First-principles data

Al2Ga3NP4 (C2)
functional: LDA
remark: doubtful: it includes the strain energy of another functional's geometry
energy of mixing from Al5NP4 and Ga5NP4 in the I-4 structure: -15.99 meV/atom